Computed values

Task: estimate the vdW-DF3-opt2 result for the Ni₂AuIn₂ (100) surface (space group P4/mbm) (10.3 Å thick) (remark: doubtful: it includes the strain energy of another functional's geometry).
Answer: surface energy γ 1.54 J m⁻²

Q: What does PBEsol give for the Pd₃NiCu₂ (110) surface (space group P4/mmm) (4.1 Å thick)?
A: The surface energy γ is 1.87 J m⁻².

Task: estimate the PBEsol result for the BaAlSnH (112̄0) surface (space group P3m1) (9.1 Å thick).
Answer: surface energy γ 0.82 J m⁻²

Task: estimate the HSE06 result for the CuCdGaS₃ (010) surface (space group Cm) (5.7 Å thick).
Answer: surface energy γ 0.43 J m⁻²